Simulation summary

Within vdW-DF2, IrPd2Sn4 (R-3m, no. 166) is found to have a N(E) within ~0.2 eV of E_F of 0.344 states/eV per atom.
La3Pd2NiSn3(10-10) (P-62m, no. 189) (13.1 Å thin film) was studied in DFT-HSE06, where its N(E) within ~0.2 eV of E_F equals 0.391 states/eV per atom.
Bi2Pd(110) (Fm-3m, no. 225) (9.5 Å thin film) was studied in r2SCAN+SOC (remark: doubtful), where its N(E) within ~0.2 eV of E_F equals 0.545 states/eV per atom.
Cs substituting for Ba in Ba2HfTaO6 (Fm-3m) (1 in 8) was studied in OFR2, where its N(E) within ~0.4 eV of E_F equals 0.172 states/eV per atom.
Within DFT-r2SCAN, Co8Si(110) (I4/mmm, no. 139) (20.8 Å thin film) is found to have a magnetic moment of 1.55 μB per atom.
Within PET-OMAD-S (machine-learned potential), the point defect Cl_S in Zr2AgS4 (Fd-3m, no. 227) (substituted fraction x = 1/32) is found to have a substitutional energy of 0.23 eV.
The point defect Hf_Nb (site 1 of 2) in Nb3CN2 (R32, no. 155) (substituted fraction x = 1/24) was studied in DFT-r2SCAN, where its lattice parameter a equals 5.233 Å, its cell length c equals 16.48 Å, its average distance from the dopant site to its 6 nearest neighbors equals 2.246 Å and its per-atom volume change ΔV/V_0 equals 0.405 %.
Within DFT-PBEsol, the (010) surface of Sc2ZrNiAu2Al3 (Amm2) (6.2 Å film) is found to have a surface energy γ of 1.81 J/m2.